Calculated properties

Crystal & System & Functional & Remark & Isotropic ²⁷Al HFCC [MHz] & Axial part b of the aluminum-27 hyperfine interaction (A∥ = A$_{iso}$ + 2b) [MHz] \\
\hline
aluminum nitride (AlN) & complex formed by a boron-for-aluminum substitution and a beryllium-for-aluminum substitution, charge 0, spin 1/2, about C1 symmetry, nucleus: Al with 4 N at 1.86 to 1.96 Å, 1.96 Å from the atom with the most spin & DD-PBE0 on HSE06 geometries & the isotropic part lacks core polarization & -23.7 & 1.01 \\